First-principles data

* gallium nitride (GaN), manganese replacing gallium, charge +1, spin 3/2, about Cs symmetry, nucleus: N with 1 Mn at 1.88 Å and 3 Ga at 2.00 to 2.01 Å, 1.88 Å from the atom with the most spin: HSE06 hybrid DFT isotropic ¹⁴N hyperfine coupling a -4.00 MHz, axial ¹⁴N hyperfine coupling b (A∥ = a + 2b) -2.44 MHz, quadrupole coupling eQVzz/h of ¹⁴N 1.43 MHz, field-gradient asymmetry η 0.33, net spin on the atom (in its Voronoi cell) -0.101 electrons, net s spin on the atom (in its PAW sphere) -0.006 electrons
* β-silicon nitride, aluminum–magnesium complex (Al_Si–Mg_Si), charge 0, spin 1/2, about C1 symmetry, nucleus: N with 2 Si at 1.63 to 1.66 Å and 1 Mg at 1.92 Å, 3.07 Å from the atom with the most spin: DD-PBE0 on HSE06 geometries isotropic ¹⁴N hyperfine coupling a 2.62 MHz, axial ¹⁴N hyperfine coupling b (A∥ = a + 2b) 1.68 MHz, quadrupole coupling eQVzz/h of ¹⁴N 1.38 MHz, net spin on the atom (in its Voronoi cell) 0.030 electrons
* aluminum nitride (AlN), lithium–titanium complex (Li_Al–Ti_Al), charge -2, spin 1/2, about Cs symmetry, nucleus: N with 3 Al at 1.86 to 1.87 Å and 1 Ti at 2.16 Å, 2.16 Å from the atom with the most spin: HSE06 hybrid DFT isotropic ¹⁴N hyperfine coupling a -3.04 MHz, axial ¹⁴N hyperfine coupling b (A∥ = a + 2b) 1.03 MHz, quadrupole coupling eQVzz/h of ¹⁴N 0.19 MHz, field-gradient asymmetry η 0.39, net spin on the atom (in its Voronoi cell) 0.026 electrons, net s spin on the atom (in its PAW sphere) -0.001 electrons
* disilicon dinitride oxide (Si2N2O) (Cmc21, no. 36), nitrogen–nitrogen complex (N_O–N_O), charge +1, spin 1/2, about Cs symmetry, nucleus: N with 3 Si at 1.71 to 1.74 Å, 3.66 Å from the atom with the most spin, mean of 2 alike: DD-PBE0 on HSE06 geometries isotropic ¹⁴N hyperfine coupling a 2.97 MHz, axial ¹⁴N hyperfine coupling b (A∥ = a + 2b) 0.60 MHz, quadrupole coupling eQVzz/h of ¹⁴N -2.20 MHz, net spin on the atom (in its Voronoi cell) 0.010 electrons
* anatase TiO2 (I41/amd), F on O's site next to N on O's site, charge +1, spin 1/2, about Cs symmetry, nucleus: N with 3 Ti at 2.00 to 2.05 Å, part of the defect and with the most spin: r2SCAN on HSE06 geometries (remark: this charge is never the stable one; in a test radical the isotropic part was over 25% off the all-electron value) isotropic ¹⁴N hyperfine coupling a 44.1 MHz, axial ¹⁴N hyperfine coupling b (A∥ = a + 2b) 36.3 MHz
* h-boron nitride, beryllium–vacancy complex (Be_B–Va_N), at the measured lattice, charge -1, spin 1/2, about C2v symmetry, nucleus: N with 3 B at 1.44 to 1.45 Å, 3.35 Å from the atom with the most spin, mean of 4 alike: PBEsol on HSE06 geometries isotropic ¹⁴N hyperfine coupling a 1.74 MHz, axial ¹⁴N hyperfine coupling b (A∥ = a + 2b) 0.40 MHz, quadrupole coupling eQVzz/h of ¹⁴N 0.11 MHz, net spin on the atom (in its Voronoi cell) 0.010 electrons
* zircon (ZrSiO4), fluorine–nitrogen complex (F_O–N_O), charge +1, spin 1/2, about Cs symmetry, nucleus: N with 1 Si at 1.74 Å and 2 Zr at 2.22 to 2.30 Å, part of the defect and with the most spin: HSE06 hybrid DFT isotropic ¹⁴N hyperfine coupling a 23.1 MHz, axial ¹⁴N hyperfine coupling b (A∥ = a + 2b) 38.9 MHz, quadrupole coupling eQVzz/h of ¹⁴N 5.66 MHz, field-gradient asymmetry η 0.21, net spin on the atom (in its Voronoi cell) 0.873 electrons, net s spin on the atom (in its PAW sphere) 0.019 electrons
* gallium arsenide (GaAs), nitrogen–hydrogen complex (N_As–H_i), charge 0, spin 1/2, about C3v symmetry, nucleus: N with 1 H at 1.04 Å and 3 Ga at 2.05 Å, part of the defect, 3.23 Å from the atom with the most spin: r2SCAN on HSE06 geometries (remark: in a test radical the isotropic part was over 25% off the all-electron value) isotropic ¹⁴N hyperfine coupling a 50.0 MHz, axial ¹⁴N hyperfine coupling b (A∥ = a + 2b) 3.86 MHz